Calculated properties

Compound, Space group, System, Functional, Cell volume per atom [Å³ per atom]
Al1 N2 Sc1, C2/m, uniaxial strain ε = -1% along [100], TM, 9.9
Pt3Pd3Ag3AlIn2, Cmm2, -, PBEsol, 15.9
As1 In4 P1 Sb2, I-4, -, optB88-vdW, 32.4
TiIrNiZn, I-4m2, -, SevenNet-l3i5 (machine-learned potential), 13.7
Cu3 Pb1 Sn2, R32, -, HSE12, 19.6
Ag3 Mg2 Nb1, P4/mmm, -, AM05, 17.3
YPt2Sn, Fm-3m, -, r2SCAN-L, 19.8
Ga1 Mo1 Pd1, P-6m2, -, SG4, 14.7